Calculated properties

Calculations on Co_Si in Si (charge 0, spin 1/2, about C3v symmetry, nucleus: Si with 1 Co at 2.33 Å and 3 Si at 2.34 to 2.38 Å, 2.33 Å from the atom with the most spin, mean of 3 alike) with r2SCAN on HSE06 geometries (remark: not fully relaxed; may be spin-contaminated) yield a net spin on the atom (in its Voronoi cell) of -0.058 electrons.